Computed values

SmTiO2N in #7
functional: r2SCAN meta-GGA
incompressibility: 187 GPa

HfPd2Ag intermetallic in #139
functional: r2SCAN meta-GGA
mass density: 12.61 g/cm3
ΔE vs. competing phases: 49 meV/atom
cohesive energy: 4.94 eV/atom
DOS at the Fermi level: 0.37 per eV per atom

manganese niobium nitride (MnNb35N18) in #8
functional: DFT (PBEsol)
enthalpy of formation: -1.04 eV/atom

hafnium titanium oxide (HfTi2O6) in #12
functional: r2SCAN meta-GGA
incompressibility: 107 GPa

barium titanium aluminum oxide (BaTi2AlO) in #129
functional: r2SCAN meta-GGA
remark: the magnetic order is undecided
magnetization M: 0.00 μB/atom

rubidium vanadium nitride (RbVN2) in #15
functional: r2SCAN+rVV10
elastic shear modulus: 15 GPa
Young's modulus of elasticity: 41 GPa

barium rhenium oxide (BaReO3) in #221
functional: r2SCAN meta-GGA
elastic shear modulus: 101 GPa
Young's modulus of elasticity: 258 GPa

magnesium iridium beryllium boride (Mg2Ir5BeB2) in #127, (210) surface plane
functional: r2SCAN meta-GGA
γ_surf: 2.27 J/m2